Simulation summary

Q: What does DFT (r2SCAN) give for Cd₄MgTbLi [No. 119]?
A: The ΔEf is -0.29 eV per atom.

Q: What does hybrid DFT (HSE06) give for ilmenite-type SnMgO₃ [No. 148]?
A: The ΔEf is -2.13 eV per atom.

Task: estimate the DFT (r2SCAN) result for MnHfAs [No. 129].
Answer: ΔEf -0.73 eV per atom

Q: What does DFT (r2SCAN) give for ZnAl3TiN5 [P63mc]?
A: The ΔEf is -1.38 eV per atom.

Task: estimate the DFT (r2SCAN) result for MoEuO₄ [No. 88].
Answer: ΔEf -2.77 eV per atom

Q: What does DFT (r2SCAN) give for Ga₂NiCoGe [No. 156]?
A: The ΔEf is -0.25 eV per atom.

Task: estimate the r²SCAN+rVV10 result for CuSbCl [P-3m1].
Answer: ΔEf -0.39 eV per atom

Task: estimate the DFT (r2SCAN) result for Co₂WB₃ [No. 11].
Answer: ΔEf -0.21 eV per atom

Q: What does DFT (r2SCAN) give for KLiCrO4 [P63]?
A: The ΔEf is -2.15 eV per atom.

Task: estimate the DFT-PBE result for ZnTmCsTe₃ [No. 63].
Answer: ΔEf -1.09 eV per atom

Q: What does r²SCAN+rVV10 give for ordered Ta₂.₅Nb₀.₅S₂ [No. 39]?
A: The ΔEf is -0.85 eV per atom.

Q: What does DFT (r2SCAN) give for Bi₂AuRb₅ [No. 12]?
A: The ΔEf is -0.51 eV per atom.